DFT results

crystal; case; functional; remark; ΔEb (positive if bound) relative to a free OH radical for EF = E_VBM(Si) [eV]; OH binding energy vs. the free radical, positive when bound, EF at Si mid-gap [eV]; energy to remove the bound OH as a free radical, with EF at the CBM of Si [eV]
N dangling bond (backed by two Si) with added OH near the interface of nitrided SiO2 on Si(001); 2.0 Å into the amorphous SiO2 from interface 2; r2SCAN; "one site in one model; the site was built around H, so may be tight; a lower structure may be missing; not checked against measurements"; 2.00; 1.62; 1.24